First-principles data

## OH-terminated m-HfO2(001) (7.6 bridging OH nm⁻²), C atom (bonded to 3 F and C; C-F 1.32 to 1.38 Å, C-C 1.56 Å) of intact adsorbed hexafluoroacetylacetone (enol), coverage 0.95 × 10¹⁴ cm⁻²
r2SCAN on r2SCAN+rVV10 geometries results
remark: at best metastable, as a reacted form is lower
ground-state Bader charge of C: 1.84 e
atoms-in-molecules (AIM) charge on C with the core vacancy present and its charge counted: 0.92 e
screening electrons gained by the adsorbate with the core hole (Bader count, which overstates charge transfer): 0.20